DFT results

tin monoxide (SnO) (Pmn2₁, #31) / PBE+D3(BJ) / energy relative to the Cmc21 structure: -37.58 meV/atom